DFT results

Q: What does collision-limit rate theory on PBE0-D3(BJ)//ωB97X-D3(BJ) give for MoO<sub>2</sub>I<sub>2</sub> + SiH<sub>3</sub> → MoO<sub>2</sub>I + SiH<sub>3</sub>I (abstraction, gas phase) (remark: not checked against measurements; no saddle was found, and the real rate may be far lower)?
A: The log10 of an upper bound on the rate constant in cm³ molecule⁻¹ s⁻¹ (100 °C, high-pressure limit) is -9.4, the log10 of an upper bound on the rate constant in cm³ molecule⁻¹ s⁻¹ (200 °C, high-pressure limit) is -9.3, the log10 of an upper bound on the rate constant in cm³ molecule⁻¹ s⁻¹ (300 °C, high-pressure limit) is -9.3 and the log10 of an upper bound on the rate constant in cm³ molecule⁻¹ s⁻¹ (400 °C, high-pressure limit) is -9.3.

Q: What does collision-limit rate theory on CCSD(T)//ωB97X-D3(BJ) give for the gas-phase ligand exchange RhCl(CO)2 + SiH3N(CH3)2 → Rh(N(CH3)2)(CO)2 + SiH3Cl (remark: not checked against measurements; no saddle was found, and the real rate may be far lower; the pair may be trapped as a complex)?
A: The log10 of an upper bound on the rate constant in cm³ molecule⁻¹ s⁻¹ (100 °C, high-pressure limit) is -12.3, the log10 of an upper bound on the rate constant in cm³ molecule⁻¹ s⁻¹ (200 °C, high-pressure limit) is -11.9, the log10 of an upper bound on the rate constant in cm³ molecule⁻¹ s⁻¹ (300 °C, high-pressure limit) is -11.7 and the log10 of an upper bound on the rate constant in cm³ molecule⁻¹ s⁻¹ (400 °C, high-pressure limit) is -11.5.

Task: estimate the collision-limit rate theory on r²SCAN-D4//ωB97X-D3(BJ) result for the gas-phase protolysis Cu(Me-amd) + CH3OH → Cu(CH3O) + HMe-amd (HMe-amd: N,N'-dimethylacetamidine, Me-amd: N,N'-dimethylacetamidinate) (remark: the same calculation in ωB97M-V missed its lab check on rates; no saddle was found, and the real rate may be far lower; the pair may be trapped as a complex).
Answer: log10 of an upper bound on the rate constant in cm³ molecule⁻¹ s⁻¹ (100 °C, high-pressure limit) -15.4, log10 of an upper bound on the rate constant in cm³ molecule⁻¹ s⁻¹ (200 °C, high-pressure limit) -13.9, log10 of an upper bound on the rate constant in cm³ molecule⁻¹ s⁻¹ (300 °C, high-pressure limit) -12.9 and log10 of an upper bound on the rate constant in cm³ molecule⁻¹ s⁻¹ (400 °C, high-pressure limit) -12.2

Task: estimate the collision theory for hard spheres 5 Å across result for the ligand-exchange reaction TaF<sub>5</sub> + Al(N(CH<sub>3</sub>)<sub>2</sub>)3 → Ta(N(CH<sub>3</sub>)<sub>2</sub>)F<sub>4</sub> + Al(N(CH<sub>3</sub>)<sub>2</sub>)2F in the gas phase (remark: not checked against measurements; no saddle was found, and the real rate may be far lower; the pair may be trapped as a complex).
Answer: log10 of an upper bound on the rate constant in cm³ molecule⁻¹ s⁻¹ (100 °C, high-pressure limit) -9.7, log10 of an upper bound on the rate constant in cm³ molecule⁻¹ s⁻¹ (200 °C, high-pressure limit) -9.6, log10 of an upper bound on the rate constant in cm³ molecule⁻¹ s⁻¹ (300 °C, high-pressure limit) -9.6 and log10 of an upper bound on the rate constant in cm³ molecule⁻¹ s⁻¹ (400 °C, high-pressure limit) -9.5

Q: What does collision theory for hard spheres 5 Å across give for MoOCl<sub>4</sub> + SiCl<sub>3</sub> → MoOCl<sub>3</sub> + SiCl<sub>4</sub> (abstraction, gas phase) (remark: not checked against measurements; no saddle was found, and the real rate may be far lower)?
A: The log10 of an upper bound on the rate constant in cm³ molecule⁻¹ s⁻¹ (100 °C, high-pressure limit) is -9.6, the log10 of an upper bound on the rate constant in cm³ molecule⁻¹ s⁻¹ (200 °C, high-pressure limit) is -9.6, the log10 of an upper bound on the rate constant in cm³ molecule⁻¹ s⁻¹ (300 °C, high-pressure limit) is -9.5 and the log10 of an upper bound on the rate constant in cm³ molecule⁻¹ s⁻¹ (400 °C, high-pressure limit) is -9.5.

Task: estimate the collision theory for hard spheres 5 Å across result for the gas-phase ligand exchange Ga(CH3)3 + AlI3 → Ga(CH3)2I + Al(CH3)I2 (remark: not checked against measurements; no saddle was found, and the real rate may be far lower).
Answer: log10 of an upper bound on the rate constant in cm³ molecule⁻¹ s⁻¹ (100 °C, high-pressure limit) -9.6, log10 of an upper bound on the rate constant in cm³ molecule⁻¹ s⁻¹ (200 °C, high-pressure limit) -9.6, log10 of an upper bound on the rate constant in cm³ molecule⁻¹ s⁻¹ (300 °C, high-pressure limit) -9.5 and log10 of an upper bound on the rate constant in cm³ molecule⁻¹ s⁻¹ (400 °C, high-pressure limit) -9.5

Q: What does collision-limit rate theory on CCSD(T)//ωB97X-D3(BJ) give for the ligand redistribution CuI(g) + BH<sub>3</sub>(g) → CuH(g) + BH<sub>2</sub>I(g) (remark: not checked against measurements; no saddle was found, and the real rate may be far lower; one step's saddle wasn't found in DFT)?
A: The log10 of an upper bound on the rate constant in cm³ molecule⁻¹ s⁻¹ (100 °C, high-pressure limit) is -21.2, the log10 of an upper bound on the rate constant in cm³ molecule⁻¹ s⁻¹ (200 °C, high-pressure limit) is -18.6, the log10 of an upper bound on the rate constant in cm³ molecule⁻¹ s⁻¹ (300 °C, high-pressure limit) is -16.9 and the log10 of an upper bound on the rate constant in cm³ molecule⁻¹ s⁻¹ (400 °C, high-pressure limit) is -15.7.

Task: estimate the collision-limit rate theory on ωB97M-V//ωB97X-D3(BJ) result for gas-phase ligand exchange between ScBr3 and AlCl3 to form ScBr2Cl and AlBrCl2 (remark: not checked against measurements; no saddle was found, and the real rate may be far lower; the pair may be trapped as a complex).
Answer: log10 of an upper bound on the rate constant in cm³ molecule⁻¹ s⁻¹ (100 °C, high-pressure limit) -9.7, log10 of an upper bound on the rate constant in cm³ molecule⁻¹ s⁻¹ (200 °C, high-pressure limit) -9.6, log10 of an upper bound on the rate constant in cm³ molecule⁻¹ s⁻¹ (300 °C, high-pressure limit) -9.6 and log10 of an upper bound on the rate constant in cm³ molecule⁻¹ s⁻¹ (400 °C, high-pressure limit) -9.6

Task: estimate the collision-limit rate theory on PBE0-D3(BJ)//ωB97X-D3(BJ) result for the gas-phase ligand exchange MoO2Cl2 + BH3 → MoH(O)2Cl + BH2Cl (remark: not checked against measurements; no saddle was found, and the real rate may be far lower; a second search found a slower path, over a saddle).
Answer: log10 of an upper bound on the rate constant in cm³ molecule⁻¹ s⁻¹ (100 °C, high-pressure limit) -12.2, log10 of an upper bound on the rate constant in cm³ molecule⁻¹ s⁻¹ (200 °C, high-pressure limit) -11.3, log10 of an upper bound on the rate constant in cm³ molecule⁻¹ s⁻¹ (300 °C, high-pressure limit) -10.7 and log10 of an upper bound on the rate constant in cm³ molecule⁻¹ s⁻¹ (400 °C, high-pressure limit) -10.3

Task: estimate the collision theory for hard spheres 5 Å across result for the gas-phase reaction Si(CH3)2(N(CH3)2)2 + Si(O)(OSiH3)2 → Si(CH3)2(N(CH3)2)(OSi(OSiH3)2(N(CH3)2)) (second reactant: a molecular model of a silanone, which is an Si=O; surface modeled: silica) (remark: not checked against measurements; no saddle was found, and the real rate may be far lower).
Answer: log10 of an upper bound on the rate constant in cm³ molecule⁻¹ s⁻¹ (100 °C, high-pressure limit) -9.6, log10 of an upper bound on the rate constant in cm³ molecule⁻¹ s⁻¹ (200 °C, high-pressure limit) -9.5, log10 of an upper bound on the rate constant in cm³ molecule⁻¹ s⁻¹ (300 °C, high-pressure limit) -9.5 and log10 of an upper bound on the rate constant in cm³ molecule⁻¹ s⁻¹ (400 °C, high-pressure limit) -9.5

Task: estimate the collision-limit rate theory on r²SCAN-D4//ωB97X-D3(BJ) result for the gas-phase ligand exchange Ti(CH3)Cl3 + Al(CH3)3 → Ti(CH3)2Cl2 + Al(CH3)2Cl (remark: not checked against measurements; no saddle was found, and the real rate may be far lower; a second search found a slower path, over a saddle).
Answer: log10 of an upper bound on the rate constant in cm³ molecule⁻¹ s⁻¹ (100 °C, high-pressure limit) -9.9, log10 of an upper bound on the rate constant in cm³ molecule⁻¹ s⁻¹ (200 °C, high-pressure limit) -9.7, log10 of an upper bound on the rate constant in cm³ molecule⁻¹ s⁻¹ (300 °C, high-pressure limit) -9.6 and log10 of an upper bound on the rate constant in cm³ molecule⁻¹ s⁻¹ (400 °C, high-pressure limit) -9.5

Task: estimate the collision-limit rate theory on PBE0-D3(BJ)//ωB97X-D3(BJ) result for the gas-phase reaction of ScCl<sub>3</sub> with CH<sub>3</sub>CH(CH<sub>3</sub>)OH to form Sc(CH<sub>3</sub>CH(CH<sub>3</sub>)O)Cl<sub>2</sub> by proton transfer and HCl elimination (remark: the same calculation in ωB97M-V missed its lab check on rates; no saddle was found, and the real rate may be far lower; the pair may be trapped as a complex).
Answer: log10 of an upper bound on the rate constant in cm³ molecule⁻¹ s⁻¹ (100 °C, high-pressure limit) -11.7, log10 of an upper bound on the rate constant in cm³ molecule⁻¹ s⁻¹ (200 °C, high-pressure limit) -11.5, log10 of an upper bound on the rate constant in cm³ molecule⁻¹ s⁻¹ (300 °C, high-pressure limit) -11.3 and log10 of an upper bound on the rate constant in cm³ molecule⁻¹ s⁻¹ (400 °C, high-pressure limit) -11.1

Task: estimate the collision-limit rate theory on CCSD(T)//ωB97X-D3(BJ) result for the gas-phase protolysis ScCl3 + (CH3)3CNH2 → Sc((CH3)3CNH)Cl2 + HCl (remark: the same calculation in ωB97M-V missed its lab check on rates; no saddle was found, and the real rate may be far lower; the pair may be trapped as a complex).
Answer: log10 of an upper bound on the rate constant in cm³ molecule⁻¹ s⁻¹ (100 °C, high-pressure limit) -21.3, log10 of an upper bound on the rate constant in cm³ molecule⁻¹ s⁻¹ (200 °C, high-pressure limit) -19.0, log10 of an upper bound on the rate constant in cm³ molecule⁻¹ s⁻¹ (300 °C, high-pressure limit) -17.5 and log10 of an upper bound on the rate constant in cm³ molecule⁻¹ s⁻¹ (400 °C, high-pressure limit) -16.5

Task: estimate the collision theory for hard spheres 5 Å across result for the gas-phase insertion RhCl(PF3)2 + SiF2 → Rh(SiClF2)(PF3)2 (remark: not checked against measurements; no saddle was found, and the real rate may be far lower; may be far slower at low pressure).
Answer: log10 of an upper bound on the rate constant in cm³ molecule⁻¹ s⁻¹ (100 °C, high-pressure limit) -9.5, log10 of an upper bound on the rate constant in cm³ molecule⁻¹ s⁻¹ (200 °C, high-pressure limit) -9.5, log10 of an upper bound on the rate constant in cm³ molecule⁻¹ s⁻¹ (300 °C, high-pressure limit) -9.4 and log10 of an upper bound on the rate constant in cm³ molecule⁻¹ s⁻¹ (400 °C, high-pressure limit) -9.4

Q: What does collision-limit rate theory on CCSD(T)//ωB97X-D3(BJ) give for the ligand redistribution Ni(CH<sub>2</sub>CHCH<sub>2</sub>)<sub>2</sub>(g) + Al(CH<sub>3</sub>)<sub>3</sub>(g) → Ni(CH<sub>2</sub>CHCH<sub>2</sub>)(CH<sub>3</sub>)(g) + Al(CH<sub>2</sub>CHCH<sub>2</sub>)(CH<sub>3</sub>)<sub>2</sub>(g) (remark: not checked against measurements; no saddle was found, and the real rate may be far lower; a large T1 diagnostic; one step's saddle wasn't found in DFT)?
A: The log10 of an upper bound on the rate constant in cm³ molecule⁻¹ s⁻¹ (100 °C, high-pressure limit) is -29.3, the log10 of an upper bound on the rate constant in cm³ molecule⁻¹ s⁻¹ (200 °C, high-pressure limit) is -24.6, the log10 of an upper bound on the rate constant in cm³ molecule⁻¹ s⁻¹ (300 °C, high-pressure limit) is -21.6 and the log10 of an upper bound on the rate constant in cm³ molecule⁻¹ s⁻¹ (400 °C, high-pressure limit) is -19.4.

Task: estimate the collision-limit rate theory on CCSD(T)//ωB97X-D3(BJ) result for the gas-phase formation of Cu(NH<sub>2</sub>NH) and HCl from CuCl and N<sub>2</sub>H<sub>4</sub> by protonolysis (remark: the same calculation in ωB97M-V missed its lab check on rates; no saddle was found, and the real rate may be far lower; the pair may be trapped as a complex).
Answer: log10 of an upper bound on the rate constant in cm³ molecule⁻¹ s⁻¹ (100 °C, high-pressure limit) -28.7, log10 of an upper bound on the rate constant in cm³ molecule⁻¹ s⁻¹ (200 °C, high-pressure limit) -24.5, log10 of an upper bound on the rate constant in cm³ molecule⁻¹ s⁻¹ (300 °C, high-pressure limit) -21.7 and log10 of an upper bound on the rate constant in cm³ molecule⁻¹ s⁻¹ (400 °C, high-pressure limit) -19.7

Q: What does collision-limit rate theory on r²SCAN-D4//ωB97X-D3(BJ) give for the gas-phase ligand exchange Ni(tmeda)Cl2 + AlH3 → NiH(tmeda)Cl + AlH2Cl (tmeda: tetramethylethylenediamine) (remark: not checked against measurements; no saddle was found, and the real rate may be far lower; a ground state's spin is unsure; the pair may be trapped as a complex)?
A: The log10 of an upper bound on the rate constant in cm³ molecule⁻¹ s⁻¹ (100 °C, high-pressure limit) is -9.4, the log10 of an upper bound on the rate constant in cm³ molecule⁻¹ s⁻¹ (200 °C, high-pressure limit) is -9.4, the log10 of an upper bound on the rate constant in cm³ molecule⁻¹ s⁻¹ (300 °C, high-pressure limit) is -9.3 and the log10 of an upper bound on the rate constant in cm³ molecule⁻¹ s⁻¹ (400 °C, high-pressure limit) is -9.3.

Task: estimate the collision-limit rate theory on r²SCAN-D4//ωB97X-D3(BJ) result for ligand exchange between InCl<sub>3</sub> and SiH<sub>3</sub>N(CH<sub>3</sub>)<sub>2</sub> to give In(N(CH<sub>3</sub>)<sub>2</sub>)Cl<sub>2</sub> and SiH<sub>3</sub>Cl in the gas phase (remark: not checked against measurements; no saddle was found, and the real rate may be far lower; the pair may be trapped as a complex).
Answer: log10 of an upper bound on the rate constant in cm³ molecule⁻¹ s⁻¹ (100 °C, high-pressure limit) -16.1, log10 of an upper bound on the rate constant in cm³ molecule⁻¹ s⁻¹ (200 °C, high-pressure limit) -14.8, log10 of an upper bound on the rate constant in cm³ molecule⁻¹ s⁻¹ (300 °C, high-pressure limit) -14.0 and log10 of an upper bound on the rate constant in cm³ molecule⁻¹ s⁻¹ (400 °C, high-pressure limit) -13.4

Task: estimate the collision-limit rate theory on r²SCAN-D4//ωB97X-D3(BJ) result for the gas-phase ligand exchange ZrF4 + Al(CH3)2Cl → ZrClF3 + Al(CH3)2F (remark: not checked against measurements; no saddle was found, and the real rate may be far lower; the pair may be trapped as a complex).
Answer: log10 of an upper bound on the rate constant in cm³ molecule⁻¹ s⁻¹ (100 °C, high-pressure limit) -9.6, log10 of an upper bound on the rate constant in cm³ molecule⁻¹ s⁻¹ (200 °C, high-pressure limit) -9.6, log10 of an upper bound on the rate constant in cm³ molecule⁻¹ s⁻¹ (300 °C, high-pressure limit) -9.5 and log10 of an upper bound on the rate constant in cm³ molecule⁻¹ s⁻¹ (400 °C, high-pressure limit) -9.5

Task: estimate the collision theory for hard spheres 5 Å across result for vapor-phase SiH<sub>2</sub> insertion into a bond of NbI<sub>5</sub> producing Nb(SiH<sub>2</sub>I)I<sub>4</sub> (remark: not checked against measurements; no saddle was found, and the real rate may be far lower; may be far slower at low pressure).
Answer: log10 of an upper bound on the rate constant in cm³ molecule⁻¹ s⁻¹ (100 °C, high-pressure limit) -9.4, log10 of an upper bound on the rate constant in cm³ molecule⁻¹ s⁻¹ (200 °C, high-pressure limit) -9.3, log10 of an upper bound on the rate constant in cm³ molecule⁻¹ s⁻¹ (300 °C, high-pressure limit) -9.3 and log10 of an upper bound on the rate constant in cm³ molecule⁻¹ s⁻¹ (400 °C, high-pressure limit) -9.3

Q: What does collision-limit rate theory on CCSD(T)//ωB97X-D3(BJ) give for the ligand redistribution TaBr<sub>5</sub>(g) + BH<sub>3</sub>(g) → TaHBr<sub>4</sub>(g) + BH<sub>2</sub>Br(g) (remark: not checked against measurements; no saddle was found, and the real rate may be far lower)?
A: The log10 of an upper bound on the rate constant in cm³ molecule⁻¹ s⁻¹ (100 °C, high-pressure limit) is -11.6, the log10 of an upper bound on the rate constant in cm³ molecule⁻¹ s⁻¹ (200 °C, high-pressure limit) is -10.8, the log10 of an upper bound on the rate constant in cm³ molecule⁻¹ s⁻¹ (300 °C, high-pressure limit) is -10.3 and the log10 of an upper bound on the rate constant in cm³ molecule⁻¹ s⁻¹ (400 °C, high-pressure limit) is -9.9.

Q: What does collision-limit rate theory on ωB97M-V//ωB97X-D3(BJ) give for the gas-phase protolysis AlF3 + N2H4 → Al(NH2NH)F2 + HF (remark: this method missed its lab check on rates; no saddle was found, and the real rate may be far lower; the pair may be trapped as a complex)?
A: The log10 of an upper bound on the rate constant in cm³ molecule⁻¹ s⁻¹ (100 °C, high-pressure limit) is -18.7, the log10 of an upper bound on the rate constant in cm³ molecule⁻¹ s⁻¹ (200 °C, high-pressure limit) is -16.7, the log10 of an upper bound on the rate constant in cm³ molecule⁻¹ s⁻¹ (300 °C, high-pressure limit) is -15.4 and the log10 of an upper bound on the rate constant in cm³ molecule⁻¹ s⁻¹ (400 °C, high-pressure limit) is -14.4.

Task: estimate the collision-limit rate theory on PBE0-D3(BJ)//ωB97X-D3(BJ) result for the gas-phase ligand exchange RhCl(PF3)2 + SiH3N(CH3)2 → Rh(N(CH3)2)(PF3)2 + SiH3Cl (remark: not checked against measurements; no saddle was found, and the real rate may be far lower).
Answer: log10 of an upper bound on the rate constant in cm³ molecule⁻¹ s⁻¹ (100 °C, high-pressure limit) -13.5, log10 of an upper bound on the rate constant in cm³ molecule⁻¹ s⁻¹ (200 °C, high-pressure limit) -12.9, log10 of an upper bound on the rate constant in cm³ molecule⁻¹ s⁻¹ (300 °C, high-pressure limit) -12.4 and log10 of an upper bound on the rate constant in cm³ molecule⁻¹ s⁻¹ (400 °C, high-pressure limit) -12.1

Task: estimate the collision theory for hard spheres 5 Å across result for the ligand redistribution IrCl(CO)<sub>3</sub>(g) + BH<sub>3</sub>(g) → IrH(CO)<sub>3</sub>(g) + BH<sub>2</sub>Cl(g) (remark: not checked against measurements; no saddle was found, and the real rate may be far lower).
Answer: log10 of an upper bound on the rate constant in cm³ molecule⁻¹ s⁻¹ (100 °C, high-pressure limit) -9.2, log10 of an upper bound on the rate constant in cm³ molecule⁻¹ s⁻¹ (200 °C, high-pressure limit) -9.2, log10 of an upper bound on the rate constant in cm³ molecule⁻¹ s⁻¹ (300 °C, high-pressure limit) -9.1 and log10 of an upper bound on the rate constant in cm³ molecule⁻¹ s⁻¹ (400 °C, high-pressure limit) -9.1

Task: estimate the collision-limit rate theory on CCSD(T)//ωB97X-D3(BJ) result for the ligand redistribution ScBr<sub>3</sub>(g) + AlH<sub>3</sub>(g) → ScHBr<sub>2</sub>(g) + AlH<sub>2</sub>Br(g) (remark: not checked against measurements; no saddle was found, and the real rate may be far lower; the pair may be trapped as a complex).
Answer: log10 of an upper bound on the rate constant in cm³ molecule⁻¹ s⁻¹ (100 °C, high-pressure limit) -17.0, log10 of an upper bound on the rate constant in cm³ molecule⁻¹ s⁻¹ (200 °C, high-pressure limit) -15.0, log10 of an upper bound on the rate constant in cm³ molecule⁻¹ s⁻¹ (300 °C, high-pressure limit) -13.6 and log10 of an upper bound on the rate constant in cm³ molecule⁻¹ s⁻¹ (400 °C, high-pressure limit) -12.7

Task: estimate the collision-limit rate theory on PBE0-D3(BJ)//ωB97X-D3(BJ) result for the protonolysis reaction AlCl3(g) + H2O2(g) → Al(OOH)Cl2(g) + HCl(g) (remark: the same calculation in ωB97M-V missed its lab check on rates; no saddle was found, and the real rate may be far lower; a second search found a slower path, over a saddle).
Answer: log10 of an upper bound on the rate constant in cm³ molecule⁻¹ s⁻¹ (100 °C, high-pressure limit) -11.3, log10 of an upper bound on the rate constant in cm³ molecule⁻¹ s⁻¹ (200 °C, high-pressure limit) -11.0, log10 of an upper bound on the rate constant in cm³ molecule⁻¹ s⁻¹ (300 °C, high-pressure limit) -10.7 and log10 of an upper bound on the rate constant in cm³ molecule⁻¹ s⁻¹ (400 °C, high-pressure limit) -10.5

Q: What does collision-limit rate theory on r²SCAN-D4//ωB97X-D3(BJ) give for the gas-phase ligand exchange Al(CH3CH(CH3)O)(CH3)2 + AlH3 → AlH(CH3CH(CH3)O)(CH3) + AlH2(CH3) (remark: not checked against measurements; no saddle was found, and the real rate may be far lower; the pair may be trapped as a complex)?
A: The log10 of an upper bound on the rate constant in cm³ molecule⁻¹ s⁻¹ (100 °C, high-pressure limit) is -9.5, the log10 of an upper bound on the rate constant in cm³ molecule⁻¹ s⁻¹ (200 °C, high-pressure limit) is -9.4, the log10 of an upper bound on the rate constant in cm³ molecule⁻¹ s⁻¹ (300 °C, high-pressure limit) is -9.4 and the log10 of an upper bound on the rate constant in cm³ molecule⁻¹ s⁻¹ (400 °C, high-pressure limit) is -9.3.

Q: What does collision-limit rate theory on ωB97M-V//ωB97X-D3(BJ) give for the gas-phase ligand exchange ScCp3 + AlH3 → ScHCp2 + AlH2Cp (remark: not checked against measurements; no saddle was found, and the real rate may be far lower; the pair may be trapped as a complex)?
A: The log10 of an upper bound on the rate constant in cm³ molecule⁻¹ s⁻¹ (100 °C, high-pressure limit) is -10.2, the log10 of an upper bound on the rate constant in cm³ molecule⁻¹ s⁻¹ (200 °C, high-pressure limit) is -9.6, the log10 of an upper bound on the rate constant in cm³ molecule⁻¹ s⁻¹ (300 °C, high-pressure limit) is -9.4 and the log10 of an upper bound on the rate constant in cm³ molecule⁻¹ s⁻¹ (400 °C, high-pressure limit) is -9.3.

Q: What does collision-limit rate theory on PW6B95-D3(BJ)//ωB97X-D3(BJ) give for the gas-phase ligand exchange ScCl3 + AlH(CH3)2 → ScHCl2 + Al(CH3)2Cl (remark: not checked against measurements; no saddle was found, and the real rate may be far lower; the pair may be trapped as a complex)?
A: The log10 of an upper bound on the rate constant in cm³ molecule⁻¹ s⁻¹ (100 °C, high-pressure limit) is -15.8, the log10 of an upper bound on the rate constant in cm³ molecule⁻¹ s⁻¹ (200 °C, high-pressure limit) is -14.2, the log10 of an upper bound on the rate constant in cm³ molecule⁻¹ s⁻¹ (300 °C, high-pressure limit) is -13.2 and the log10 of an upper bound on the rate constant in cm³ molecule⁻¹ s⁻¹ (400 °C, high-pressure limit) is -12.5.

Q: What does collision-limit rate theory on PW6B95-D3(BJ)//ωB97X-D3(BJ) give for the gas-phase oxidative addition Co(CO)3 + SiH4 → CoH(SiH3)(CO)3 (remark: the same calculation in ωB97M-V missed its lab check on rates; no saddle was found, and the real rate may be far lower; one step's saddle wasn't found in DFT; may be far slower at low pressure; the bond is only partly broken in the product)?
A: The log10 of an upper bound on the rate constant in cm³ molecule⁻¹ s⁻¹ (100 °C, high-pressure limit) is -9.4, the log10 of an upper bound on the rate constant in cm³ molecule⁻¹ s⁻¹ (200 °C, high-pressure limit) is -9.3, the log10 of an upper bound on the rate constant in cm³ molecule⁻¹ s⁻¹ (300 °C, high-pressure limit) is -9.4 and the log10 of an upper bound on the rate constant in cm³ molecule⁻¹ s⁻¹ (400 °C, high-pressure limit) is -9.5.

Q: What does collision theory for hard spheres 5 Å across give for gas-phase ligand exchange between RuF5 and Zn(C2H5)2 to form Ru(C2H5)F4 and Zn(C2H5)F (remark: not checked against measurements; no saddle was found, and the real rate may be far lower)?
A: The log10 of an upper bound on the rate constant in cm³ molecule⁻¹ s⁻¹ (100 °C, high-pressure limit) is -9.6, the log10 of an upper bound on the rate constant in cm³ molecule⁻¹ s⁻¹ (200 °C, high-pressure limit) is -9.5, the log10 of an upper bound on the rate constant in cm³ molecule⁻¹ s⁻¹ (300 °C, high-pressure limit) is -9.5 and the log10 of an upper bound on the rate constant in cm³ molecule⁻¹ s⁻¹ (400 °C, high-pressure limit) is -9.5.

Q: What does collision-limit rate theory on PW6B95-D3(BJ)//ωB97X-D3(BJ) give for the gas-phase ligand exchange TaF5 + AlI3 → TaF4I + AlFI2 (remark: not checked against measurements; no saddle was found, and the real rate may be far lower)?
A: The log10 of an upper bound on the rate constant in cm³ molecule⁻¹ s⁻¹ (100 °C, high-pressure limit) is -10.7, the log10 of an upper bound on the rate constant in cm³ molecule⁻¹ s⁻¹ (200 °C, high-pressure limit) is -10.3, the log10 of an upper bound on the rate constant in cm³ molecule⁻¹ s⁻¹ (300 °C, high-pressure limit) is -10.0 and the log10 of an upper bound on the rate constant in cm³ molecule⁻¹ s⁻¹ (400 °C, high-pressure limit) is -9.9.